## the reaction CH3CH2CH2* → CH3CH2CH* + H* on Si-terminated TiSi(210) (axes b < c < a)
r2SCAN+rVV10//rev-vdW-DF2 results
remark: the same calculation in rev-vdW-DF2 missed its lab check; the barrier may be too low, as DFT didn't follow the whole path
barrier height from the adsorbed reactant to the transition state: 0.70 eV

## melt-quenched amorphous InGaZnO<sub>4</sub> (quench rate 270 K/ps), Zn atom (bonded to 5 O; 3.64 Å from the defect) at interstitial H (charge -1; as H on metal; nearest metals Zn at 1.7 Å, In at 1.8 Å, Ga at 2.5 Å, Zn at 3.3 Å and Zn at 3.3 Å)
HSE06 on r2SCAN geometries results
remark: such values missed their lab check; a learned potential made the glass; usually not the lowest form at this charge; the sign means little, as η is near 1
⁶⁷Zn NMR quadrupolar coupling parameter C_Q: 6.5 MHz

## a-TiO<sub>2</sub> with an OH site density of 4.1 sites/nm², dicarbonyl(methylcyclopentadienyl)(nitrosyl)molybdenum adsorbed, 1.46 nm² cell
transition-state theory on HSE06-D3(BJ)//r2SCAN+rVV10 results
remark: not checked against measurements; one patch of a glass that a learned potential made
Arrhenius desorption activation energy of the intact molecule at 250 °C: 1.09 eV
lg(k<sub>des</sub>/s⁻¹), molecular desorption, T = 150 °C: 5.2
lg(k<sub>des</sub>/s⁻¹), molecular desorption, T = 250 °C: 7.7
lg(k<sub>des</sub>/s⁻¹), molecular desorption, T = 350 °C: 9.3
lg(k<sub>des</sub>/s⁻¹), molecular desorption, T = 450 °C: 10.5

## Si-doped zinc-blende Al<sub>0.67</sub>Sc<sub>0.33</sub>N (12.5% of cation sites) with 4.17% compensating cation vacancies, stress-free, one quasi-random Al24Sc16Si6N48 cell
r2SCAN+rVV10 results
cell volume per cation: 22.97 Å3

## bare tungsten(110), MoOF4 adsorbed on a full inhibitor layer of (dimethylamino)trimethylsilane (bound by SiMe3(NMe2) → SiC5H14N* + ½ H2; 2.0 per nm²), 1.48 nm² cell
transition-state theory on rev-vdW-DF2//r2SCAN+rVV10 results
remark: not checked against measurements; with estimated vibrations
Arrhenius desorption activation energy of the intact molecule at 400 °C: 1.37 eV
lg(k<sub>des</sub>/s⁻¹), molecular desorption, T = 250 °C: 5.3
lg(k<sub>des</sub>/s⁻¹), molecular desorption, T = 400 °C: 8.2
lg(k<sub>des</sub>/s⁻¹), molecular desorption, T = 550 °C: 10.1

## the aqueous cleavage of the Si-O bond of Si(OSiH3)2(OH)-OSiH3 (a cluster model of SiO2) by HF with HCl, 3 further explicit waters, etchant at 1 mol/L, its parts already together, associative path
PBE0-D3(BJ)/SMD//B3LYP-D4 results
remark: this method missed its lab check
Gibbs energy ΔG of the post-reactive complex relative to the reactants at infinite separation (25 °C): 11.5 kJ mol⁻¹

## bare ruthenium(0001), (cyclopentadienyl)tris(dimethylamido)hafnium adsorbed on a full inhibitor layer of 1,3-dimethylimidazol-2-ylidene (bound by IMe → C5H7N2* + ½ H2; 3.8 per nm²), less one molecule per cell,, 1.57 nm² cell, gas at 10 Pa
transition-state theory on rev-vdW-DF2//r2SCAN+rVV10 results
remark: not checked against measurements; with estimated vibrations
log10 of the equilibrium fractional coverage of the molecular (non-dissociated) precursor state at 250 °C, ignoring its reactions: -7.0

## interstitial Ga inside the layer of free-standing monolayer GaTe
r2SCAN+rVV10 results
ground-state charge for electron chemical potential at midgap: 1 e

## (111) face of bare gold, ordered monolayer of the thiol C11H25NS (R-SH → RS* + ½ H2, R = 11-aminoundecyl), 4.58 molecules per nm², 1 per cell
BEEF-vdW on rev-vdW-DF2 geometries results
remark: not checked against measurements; without the metal adatoms that real thiolates bind; without the herringbone reconstruction
ΔE<sub>rxn</sub> per molecule (vs uncoated surface + gas, negative if favourable): -0.86 eV

## amorphous indium zinc oxide with an atomic In:Zn ratio of 5:1, In atom (neighbours O at 2.13, 2.19, 2.20, 2.23 and 2.32 Å; nearest metal In at 3.06 Å; 1.85 Å from the defect) with the most spin in its sphere at an O vacancy (charge +1; the missing O was bonded to 3 In; nearest metals In at 1.9 Å, In at 2.0 Å, In at 2.1 Å, In at 3.5 Å and In at 3.8 Å)
LAK on r2SCAN geometries results
remark: a learned potential made the glass; it may ionize in a larger cell; this form is never the stable one in HSE06
s-projected atomic spin population (PAW sphere): 0.046 electrons
atomic p spin population (PAW sphere): 0.035 electrons
spin-up minus spin-down d occupation in the atom's PAW sphere: 0.007 electrons

## first transition state for hydrolysis of the Si-C bond of the SiCN cluster model Si(NH<sub>2</sub>)<sub>3</sub>-CH<sub>2</sub>SiH<sub>3</sub> in aqueous solution, 3 further explicit waters, in pure water, associative path; at this point: Si-O forms
ωB97M-V/SMD//B3LYP-D4 results
Wiberg bond order (WBO) of the silicon–carbon bond to the leaving group: 0.78
q<sub>IAO</sub>(central Si): 1.66 e
leaving C atom charge (IAO): -1.10 e
Wiberg index of the developing Si···O bond: 0.14

## gaseous CuCp(PH3), name: (cyclopentadienyl)(phosphine)copper
ωB97M-V without VV10//ωB97X-D3(BJ) results
remark: not checked against measurements
static electronic polarizability (α<sub>xx</sub> + α<sub>yy</sub> + α<sub>zz</sub>)/3: 16.0 Å3

## free-standing InSe monolayer with Be at the In site
r2SCAN+rVV10 results
remark: not checked against measurements
formation energy when neutral (from hcp Be and solid In): 0.95 eV

## free pair of neutral helium and boron atoms, lowest electronic state found, positive if the B end is positive
scalar-relativistic r2SCAN results
μ at 0.25 Å separation: -1.43 D
μ at 0.3 Å separation: -0.42 D
μ at 0.35 Å separation: -0.66 D
μ at 0.4 Å separation: -0.85 D
μ at 0.45 Å separation: -1.01 D
μ at 0.5 Å separation: -1.15 D

## Mo(CO)4 + Cl⁺ + 2e⁻ channel in the electron ionization of gas-phase MoCl(CO)4
ωB97M-V//ωB97X-D3(BJ) results
remark: not checked against measurements
E<sub>th</sub> (thermochemical, 0 K): 16.25 eV

## gas-phase dissociation SiMe(NH2) → Si(NH2) + CH3
r2SCAN-D4//ωB97X-D3(BJ) results
remark: not checked against measurements
D_0: 2.85 eV

## adsorbate-free AlN(10-10), etch step Br2(g) → Br (on 1 Al and 1 N) + Br (on 1 Al) (Br2 breaking its Br-Br bond), 0.93 nm² cell
r2SCAN+rVV10 results
remark: so low a frequency is only rough
lower-bound value of the transition structure's imaginary frequency: 67 cm⁻¹

## dangling bond of a carbon antisite (top-layer silicon site, bonded to three carbon atoms) near the polar-face 4H-SiC–SiO<sub>2</sub> interface of model 4, 0.9 Å into the 4H-SiC from interface 1, the Si face, (0001), of 4H-SiC against SiO2, total charge 0, reaction: C-H + H2O → C-OH + H2
HISS results
remark: one path at one site in one model; the products have a lower arrangement; not checked against measurements
activation energy of the reverse reaction: 2.16 eV
energy of the final state relative to the initial state: 3.00 eV

## single Cr atom on unsupported 1H-phase TaS<sub>2</sub> monolayer with one Ta atom removed
RPBE on rev-vdW-DF2 geometries results
remark: the same calculation in r2SCAN+rVV10 missed its lab check
binding energy at the global-minimum site with respect to the free atom, positive if bound: 7.85 eV
ΔE at the most stable site, relative to an adatom on the defect-free sheet: -4.96 eV

## α-cristobalite SiO2(101) with 4.9 single silanols per nm², C atom (in a molecule with no bond to the surface; bonded to H, O and C) of intact adsorbed MeCHO, coverage 0.61 per nm²
r2SCAN ΔSCF on r2SCAN+rVV10 geometries results
remark: its lab check passed, but had no case like this; at best metastable, as a reacted form is lower; less sure, as electrons probably drifted into a level that the hole pulls down
BE(C 1s) relative to E<sub>vac</sub> of the surface prior to adsorption (single-line experimental calibration): 294.33 eV

## Ge(100)-(2×1), with one Cl on each dimer atom, etch step (*Ge)2GeCl2 + Cl(g) → (*Ge)GeCl3 + *Ge• (Cl• breaking the Ge-Ge back bond; once the site has reacted with 1 Cl2), 1.28 nm² cell
rev-vdW-DF2//r2SCAN+rVV10 results
remark: not checked against measurements; includes the strain of a crowded layer; without the halogen atom's spin-orbit coupling
E<sub>ads</sub> of the reactant prior to reaction (more negative = stronger binding): -0.47 eV

## CsCl-type BePd, r2SCAN structure
LAK results
remark: the lattice has imaginary phonons at 295 K in one or more functionals
average Fermi velocity: 8.72 ×10⁵ m/s

## decomposition of adsorbed CH<sub>3</sub>NC to adsorbed CH<sub>3</sub>N and adsorbed atomic carbon on the Mo(321) surface
r2SCAN+rVV10//rev-vdW-DF2 results
remark: not checked against measurements
reaction energy with each species adsorbed separately: -0.72 eV

## t-phase Hf<sub>0.5</sub>Zr<sub>0.5</sub>O<sub>2</sub> (P42/nmc) with 6.25% Sc (cation-site basis) and 1.56% compensating O vacancies (O-site basis), clamped to the polar phase's (111) plane at -2% biaxial strain, in its own lowest orientation, one quasi-random Hf15Zr15Sc2O63 cell
r2SCAN+rVV10 results
remark: the tetragonal cell is distorted, and is tetragonal only on average
Sc effective coordination number: 6.2
average bond length of Sc: 2.137 angstrom
Hf effective coordination number: 6.4
average bond length of Hf: 2.120 angstrom
Zr effective coordination number: 6.6
average bond length of Zr: 2.145 angstrom